DFT results

The (100) surface of AgTiTaO5 (space group C2/m) was studied in r2SCAN, where its ionization potential equals 5.78 eV.
The (011) surface of LiY2CuSe4 (space group P21/c) was studied in r2SCAN, where its ionization potential equals 4.77 eV.
Within r2SCAN+rVV10, the (10-10) face of La3AgSnS7 (space group P63) is found to have an ionization potential of 5.83 eV.
The (110) face of K3SbO3 (space group P213) was studied in r2SCAN+rVV10, where its ionization potential equals 4.13 eV.
The (101) face of Na4HgTe2 (space group P4/mmm) was studied in r2SCAN, where its ionization potential equals 3.79 eV.
Within r2SCAN+rVV10, the (10-11) face of Zr6SiBr12 (space group R-3) is found to have an ionization potential of 3.62 eV.
Within r2SCAN, the (001) face of reidite (zirconium(IV) silicate) (space group I41/a) is found to have an ionization potential of 7.71 eV.
Within r2SCAN+rVV10, the (01-1) face of magnesium molybdate (MgMoO4) (space group P-1) is found to have an ionization potential of 7.24 eV.
Within r2SCAN, the (211) face of Nd2Mn2O7 (space group Fd-3m) (remark: 4f levels left out) is found to have an ionization potential of 4.74 eV.
The (0001) surface of NaNbS2 (space group P63/mmc) was studied in r2SCAN, where its ionization potential equals 2.02 eV.
The (11-20) face of KLaO(CO3) (space group P-6m2) was studied in PBEsol, where its ionization potential equals 4.48 eV.
The (0001) face of Ga2GeSe4 (space group P-3m1) was studied in r2SCAN+D4, where its ionization potential equals 4.93 eV.
Within r2SCAN, the (120) face of scandium sesquioxide (Sc2O3) (space group Pna21) is found to have an ionization potential of 6.21 eV.
The (108) face of Ba4AgCu3S4F4 (space group P4/nmm) was studied in r2SCAN, where its ionization potential equals 2.93 eV.
Within r2SCAN, the (001) face of silver metaantimonate (AgSbO3) (space group C2/m) is found to have an ionization potential of 5.52 eV.
Within r2SCAN+rVV10, the (010) face of SiC2H3F3 (space group Pma2) is found to have an ionization potential of 8.48 eV.
Within r2SCAN, the (010) face of CaAs2O6 (space group C2/c) is found to have an ionization potential of 7.36 eV.
The (010) face of Si7C7H4 (space group Amm2) was studied in r2SCAN+rVV10, where its ionization potential equals 5.30 eV.
The (010) face of Li2BeSiSe4 (space group Pc) was studied in r2SCAN, where its ionization potential equals 6.20 eV.
The (01-1) face of Fe2Cr3O12 (space group P-1) was studied in r2SCAN+U+rVV10, where its ionization potential equals 7.95 eV.
The (10-1) face of Cs2CuSbO4 (space group P21/m) was studied in r2SCAN, where its ionization potential equals 3.42 eV.
The (001) face of Cr2GeSb4O13 (space group P-1) was studied in r2SCAN+U, where its ionization potential equals 5.28 eV.
The (10-10) surface of Ba17HgSb6(BO3)6 (space group P31m) was studied in r2SCAN, where its ionization potential equals 3.19 eV.
Within r2SCAN, the (010) surface of In3AlO6 (space group Pna21) is found to have an ionization potential of 6.89 eV.
The (010) face of Ca3Si2Se6 (space group C2/m) was studied in r2SCAN, where its ionization potential equals 5.03 eV.
Within r2SCAN, the (100) face of aluminium antimonate (AlSbO4) (space group I41md) is found to have an ionization potential of 7.95 eV.
Within r2SCAN+D4, the (0001) face of antimony selenide bromide (SbSeBr) (space group P321) is found to have an ionization potential of 6.17 eV.
Within r2SCAN+U, the (10-1) face of Ca4Fe14O25 (space group C2) is found to have an ionization potential of 5.31 eV.
Within r2SCAN+rVV10, the (001) face of Ni7PdGa16S32 (space group C2/m) is found to have an ionization potential of 4.65 eV.
Within r2SCAN, the (001) face of dipotassium ditungstate (K2W2O7) (space group Cmce) is found to have an ionization potential of 6.92 eV.
Within r2SCAN, the (10-10) face of LaAl3C3 (space group P63mc) is found to have an ionization potential of 3.76 eV.
The (0001) face of MgPdWO6 (space group P312) was studied in r2SCAN, where its ionization potential equals 8.05 eV.